Simulation summary

At the PBEsol level, ordered Si0.5Ge0.3Sn0.2 in R3m (uniaxially strained by -1.2% along [0001]) shows an average volume per atom of 23 Å³/atom.